Simulation summary

When the (0001) surface of gallium titanium nitride Ga₂Ti₄N₃ (R3̄m) is calculated with r²SCAN, the kinetic barrier to dissociative adsorption of H₂ gas with the r2SCAN meta-GGA is 0.51 eV, the r2SCAN saddle-point energy for H₂ dissociation is 0.51 eV and the r2SCAN energy of H₂ fragments coadsorbed on neighboring sites is -0.71 eV.

When Ce2PON (P3m1) is calculated with HSE, the computed minimum direct band gap is 1.42 eV.

When RaPdZn intermetallic (P6₃/mmc) is calculated with r²SCAN, the heat of formation is -0.5 eV/atom.

We ran r²SCAN on the point defect Hᵢ in TbTh₂Al₆ intermetallic (P6/mmm) (remark: 4f moments left out) and found that its binding energy of an extra hydrogen atom to the host lattice is 0.41 eV, its lattice volume expansion due to a single hydrogen interstitial is -2.1 Å^3 and its total magnetic moment of the cell with one extra H atom relative to the pristine cell is 0.00 μ_B.